* α-cristobalite SiO2(101) with 4.9 single silanols per nm², band of the umbrella of CH3 bonded to Ga (2 modes per cell) at the reacting site after the step O-H* + GaMe3 → O-GaMe2* + CH4, 1.6 nm² cell: rev-vdW-DF2 (remark: not checked against measurements; the product may have lower forms) infrared intensity (per cell, field normal to the surface) 3.4 km/mol
* otherwise H-passivated Si(001)-(2×1) surface, band of the antisymmetric deformation of CH3 bonded to Ge (2 modes per cell) at the reacting site after the step SiH3CH3(g) → SiH3* + CH3* (at neighbouring atoms of two dimers in one row (bare Ge and bare Ge)), 2.4 nm² cell: DFT (PBEsol) (remark: not checked against measurements; the product may have lower forms; rough, from few k-points) infrared intensity (per cell, summed over both in-plane directions) 3.5 km/mol